Computed values

formula	space group	system	functional	remark	surface energy [J/m2]	experiment
(010)-oriented V5B6 surface	Cmmm, No. 65	-	r²SCAN	-	3.9	-
LaErIr2	P4/mmm	(102) surface	PBEsol	-	1.3	-
(111)-oriented ErTaIr6 surface	P4/mmm, No. 123	-	r²SCAN	-	2.7	-
(10-2)-oriented TaNb6W3 surface	P2_1/m, No. 11	-	r²SCAN	-	2.6	-
(112)-oriented Ti8Ga4N surface	P4/mmm, No. 123	-	r²SCAN	-	2.0	-
(001)-oriented Ti3P surface	P4_2/n, No. 86	-	r²SCAN	-	2.1	-
(213)-oriented Zr4Ta5Os2Al surface	Amm2, No. 38	-	r²SCAN	-	2.5	-
(310)-oriented SiO2 surface	Pn-3m, No. 224	-	r²SCAN	may be polar	3.6	SiO2 (amorphous): mean surface energy 0.259 J/m² (296 K, surface enthalpy, dried precipitated silica gel, heat of solution calorimetry)
(001)-oriented Hf2SiB surface	I4_1md, No. 109	-	r²SCAN	-	2.5	-
(11-22)-oriented Y3CuGeS7 surface	P6_3, No. 173	-	r²SCAN	-	0.7	-
(10-11)-oriented Ta8Ni7B6 surface	P-6, No. 174	non-spin-polarized	r²SCAN	-	2.3	-
(010)-oriented PbGe15O32 surface	Cmmm, No. 65	-	r²SCAN	-	1.2	-